dissociation of adsorbed Pt(CH$_{3}$)$_{2}$ into adsorbed Pt(CH$_{2}$)(CH$_{3}$) and H on Pt(111) / RPBE//rev-vdW-DF2 (remark: this method puts whole depositions too far uphill) / surface reaction energy ΔE, each adsorbate in its own cell: -0.09 eV
Si$_{3}$N$_{4}$ with an amorphous structure, reaction Si-N + H2S → Si-SH + H-N of one molecule with one Si-N bond, lowest obtained in a survey of bonds of the same type / r²SCAN on r²SCAN+rVV10 geometries (remark: barely checked against measurements; a learned potential made the glass; probably about 0.2 eV too low, to judge by coupled cluster on molecules; the molecule may have easier ways to react) / energy of the transition state with respect to the separated reactants (free molecule and glass): 3.72 eV
isolated neutral F–Rh diatomic system, lowest-energy state found, with respect to the isolated atoms / scalar-relativistic LDA (remark: not checked against measurements) / interaction energy at a separation of 0.2 Å: 7640.3 eV / interaction energy at a separation of 0.25 Å: 4731.8 eV / interaction energy at a separation of 0.3 Å: 3075.4 eV / interaction energy at a separation of 0.35 Å: 2096.8 eV / interaction energy at a separation of 0.4 Å: 1490.5 eV / interaction energy at a separation of 0.45 Å: 1089.0 eV
cubic Y$_{2}$O$_{3}$, Zn$_\text{Y}$ defect, Wyckoff 24d, CN = 6 (O), d$_{avg}$ = 2.28 Å / r²SCAN / Bader charge of the Zn atom in charge state +2: 1.31 e / Bader charge of the Zn atom in charge state -1: 1.32 e / Bader charge of the Zn atom in charge state -3: 0.16 e
the reaction AlH3Cl* → AlH3* + Cl* on Al-terminated Al3Ti(110) / r²SCAN+rVV10//rev-vdW-DF2 (remark: the same calculation in rev-vdW-DF2 missed its lab check) / forward barrier E$_{a}$,fwd, referenced to the adsorbed reactant: 0.42 eV
amorphous mixed oxide of indium, gallium and zinc in the atomic proportions 3:2:1, O atom (bonded to 1 In, 1 Ga and 2 Zn at 1.85 to 2.39 Å), quenched structure 1, no defects / r²SCAN with semicore states (remark: such values missed their lab check; a learned potential made the glass) / ¹⁷O C_Q: -2.60 MHz
a-HfO$_{2}$ slab with 6.7 surface OH per nm², reaction [CH3O3S]* + Hf(NMe2)4 → NMe2* + [CH3O3S]Hf(NMe2)3* (Hf(NMe2)4 = tetrakis(dimethylamido)hafnium) at a full inhibitor layer of methanesulfonic acid (bound by MeSO3H + OH* → CH3SO3* + H2O; 4.2 per nm²), 1.19 nm² surface unit cell / r²SCAN+rVV10 (remark: not checked against measurements; in the adsorbed product the ligand only bridges to the surface; one patch of a glass that a learned potential made) / ΔE$_{rxn}$ (separated reactants → adsorbed products): 0.62 eV
InGaZnO$_{4}$ in P2/m, no. 10, Mn$_\text{Ga}$ defect, Ga and Zn ordered in rows, charge +2, spin 1, about Cs symmetry, nucleus: Ga with 5 O at 1.85 to 2.09 Å, 3.35 Å from the atom with the most spin, mean of 2 alike / HSE (remark: the isotropic part lacks core polarization) / ⁶⁹Ga A-tensor eigenvalue of least magnitude: 12.4 MHz / intermediate-magnitude principal value of the ⁶⁹Ga hyperfine tensor: 12.8 MHz / gallium-69 hyperfine parameter along the principal axis of strongest coupling: 14.3 MHz